Within DFT-PBE, TiBi (P4/nmm) is found to have a ρ of 8.36 g/cm^3, an E_compound − E_competing phases of 5 meV per atom, a cohesion energy of 4.09 eV per atom and a total DOS at the Fermi energy of 0.74 per eV per atom.

ScTiO3 (R32) was studied in DFT-r2SCAN, where its ρ equals 4.23 g/cm^3, its E_compound − E_competing phases equals 64 meV per atom and its cohesion energy equals 6.89 eV per atom.

WCoB2 (Pnma) was studied in DFT-r2SCAN, where its ρ equals 12.11 g/cm^3, its E_compound − E_competing phases equals 88 meV per atom, its cohesion energy equals 6.54 eV per atom and its total DOS at the Fermi energy equals 0.47 per eV per atom.

GdBrF (R3m) was studied in r²SCAN+rVV10, where its ρ equals 6.57 g/cm^3, its E_compound − E_competing phases equals 210 meV per atom and its cohesion energy equals 4.98 eV per atom.

UOS (P4/nmm) was studied in r²SCAN+rVV10, where its ρ equals 9.61 g/cm^3 and its cohesion energy equals 6.80 eV per atom. Measurements on it find a density of 9.644 g/cm³ (tetragonal).

CsLa2CuSe6 (C2/c) was studied in r²SCAN+rVV10, where its ρ equals 5.33 g/cm^3, its E_compound − E_competing phases equals 17 meV per atom and its cohesion energy equals 4.46 eV per atom.

VMoO5 (P4/n) was studied in DFT-r2SCAN, where its ρ equals 4.00 g/cm^3, its E_compound − E_competing phases equals 2 meV per atom and its cohesion energy equals 5.82 eV per atom.

Tm2Ge(TeO6)(TeO3)2 (P3) was studied in r²SCAN+rVV10, where its ρ equals 6.24 g/cm^3 and its E_compound − E_competing phases equals 107 meV per atom.

Within r²SCAN+rVV10, TlSbSe2 (P21/m) is found to have a ρ of 7.18 g/cm^3, an E_compound − E_competing phases of -23 meV per atom and a cohesion energy of 3.03 eV per atom.

MnSCl (Pmmn) was studied in DFT-PBE, where its ρ equals 2.83 g/cm^3, its E_compound − E_competing phases equals 63 meV per atom, its cohesion energy equals 3.58 eV per atom and its total DOS at the Fermi energy equals 0.17 per eV per atom.

Within DFT-r2SCAN, Zr3Pt4Sb4 (I-42m) is found to have a ρ of 10.03 g/cm^3, an E_compound − E_competing phases of -110 meV per atom and a cohesion energy of 5.56 eV per atom.

Within r²SCAN+rVV10, Cs2Ba8Te9 (R-3m) is found to have a ρ of 4.93 g/cm^3, an E_compound − E_competing phases of 44 meV per atom and a cohesion energy of 4.14 eV per atom.

Within r²SCAN+rVV10, PdCl2 (C2/m) (no spin) is found to have a ρ of 4.29 g/cm^3 and a cohesion energy of 3.01 eV per atom. Experiment gives PdCl2 (orthorhombic, Pnnm) a density of 4 g/cm³ (291 K). Experiment gives PdCl2 (phase not stated) a cohesive energy of 2.83 eV per atom (heats of formation).

Within DFT-r2SCAN, Na2AuAs (Cmcm) is found to have a ρ of 5.89 g/cm^3, an E_compound − E_competing phases of -76 meV per atom and a cohesion energy of 2.70 eV per atom.

Within r²SCAN+rVV10, RbSb (P21/c) is found to have a ρ of 4.16 g/cm^3, an E_compound − E_competing phases of -44 meV per atom and a cohesion energy of 2.38 eV per atom. Experiment gives RbSb (phase not stated) a density of 4.08 g/cm³ (X-ray).

SrAgSb (P63/mmc) was studied in DFT-r2SCAN, where its ρ equals 6.14 g/cm^3, its E_compound − E_competing phases equals -99 meV per atom and its cohesion energy equals 3.28 eV per atom.

Within DFT-PBE, Ca6LaCu3 (P63mc) is found to have a ρ of 3.06 g/cm^3, an E_compound − E_competing phases of 45 meV per atom, a cohesion energy of 2.68 eV per atom and a total DOS at the Fermi energy of 0.95 per eV per atom.

Within DFT-PBE, Tl3VS4 (I-43m) is found to have a ρ of 5.81 g/cm^3, an E_compound − E_competing phases of -91 meV per atom and a cohesion energy of 3.58 eV per atom. When Tl3VS4 (I-43m) is measured, the density is 6.22 g/cm³ (cubic, single crystal, 298 K).

MnNi6Ge6 (P6/mmm) was studied in DFT-r2SCAN, where its ρ equals 8.28 g/cm^3, its cohesion energy equals 4.40 eV per atom and its total DOS at the Fermi energy equals 0.286 per eV per atom.

Within DFT-r2SCAN, ScTiN2 (R-3m) is found to have a ρ of 4.85 g/cm^3, an E_compound − E_competing phases of -1 meV per atom and a total DOS at the Fermi energy of 0.33 per eV per atom.

Within DFT-r2SCAN, LiYbAs (P63/mmc) is found to have a ρ of 7.16 g/cm^3, an E_compound − E_competing phases of 33 meV per atom, a cohesion energy of 3.33 eV per atom and a total DOS at the Fermi energy of 0.25 per eV per atom.

Within DFT-r2SCAN, Zr2Ge (I4/mcm) is found to have a ρ of 7.05 g/cm^3, an E_compound − E_competing phases of -25 meV per atom, a cohesion energy of 5.89 eV per atom and a total DOS at the Fermi energy of 0.45 per eV per atom.

LiSrLaF6 (P3) was studied in r²SCAN+rVV10, where its ρ equals 5.00 g/cm^3, its E_compound − E_competing phases equals 43 meV per atom and its cohesion energy equals 5.58 eV per atom.

LiInI4 (I-4) was studied in DFT-PBE, where its ρ equals 3.65 g/cm^3, its E_compound − E_competing phases equals -23 meV per atom and its cohesion energy equals 2.30 eV per atom.